AlH3(N(CH3)3) adsorbed on Ir(111) precovered with 11.6 Al per nm², 1.03 nm² cell | rev-vdW-DF2 (remark: this method missed its lab check on clean surfaces; the surface itself rearranges; an adsorbed state may be short-lived; the search may have missed a lower arrangement of the layer) | chemisorption or physisorption energy (negative if bound) -1.39 eV
interstitial F at the coincidence interface of tetragonal MoSi2(110) with N-terminated TiN(111), one solute atom per 0.71 nm², matched at 4:9 surface cells, rotated by 0.1°, TiN strained by 0.9% and 0.6% | GGA-PBEsol (remark: the same calculation in r2SCAN missed its lab check; an idealized interface, with no sites tried inside the TiN; the fracture surfaces are metastable) | Rice-Wang strengthening energy per solute atom (positive = strengthening, negative = embrittling), solute remaining on the TiN surface -0.68 eV
low-density non-crystalline InGaZnO<sub>4</sub> (mass density 5.53 g/cm³), In atom (bonded to 6 O; 3.54 Å from the defect) at an O vacancy holding two H (charge +2; as one H on metal and a hydroxyl; the missing O was bonded to 3 In and 1 Ga; nearest metals Ga at 1.9 Å, In at 2.3 Å, In at 2.4 Å, In at 2.6 Å and In at 3.5 Å) | HSE06 on r2SCAN geometries (remark: such values missed their lab check, which had only other elements; a learned potential made the glass; includes a lasting rearrangement of the glass; the sign means little, as η is near 1) | indium-115 quadrupolar coupling C_Q 219 MHz
bare Si(100), with buckled dimers (p(2×2)), surface Si atom (bonded to 3 Si, and to Al of the adsorbate; 0.2 Å below the adsorbate-free surface's top heavy atom) beside reacted AlMe2(OiPr) (split into C4H10AlO (on Si) and CH3 (on Si)), coverage 0.85 per nm² | PBEsol ΔSCF on r2SCAN+rVV10 geometries (remark: its lab check passed, but had no case like this; other products may be lower) | Si 2p3/2 XPS peak position on a binding-energy scale zeroed at the adsorbate-free surface's vacuum level and calibrated with one measured line 104.39 eV | Si 2p3/2 core-level shift with respect to the substrate line 0.05 eV